According to LAK on r2SCAN geometries, an O atom (neighbours In at 2.02 Å (which has 4 O), In at 2.10 Å (6 O), In at 2.24 Å (4 O); 3.09 Å from the defect) at an O vacancy holding one H (charge 0; as H on metal; the missing O was bonded to 1 In, 1 Ga and 1 Zn; nearest metals Ga at 1.6 Å, In at 1.8 Å, Ga at 2.6 Å, Ga at 3.5 Å and Ga at 3.6 Å) in amorphous InGaZnO4 (remark: a learned potential made the glass; the structure isn't a minimum in HSE06; this form is never the stable one in HSE06) has a s-projected atomic spin population (PAW sphere) of 0.007 electrons and a p-orbital spin population in the atom's PAW sphere of 0.059 electrons.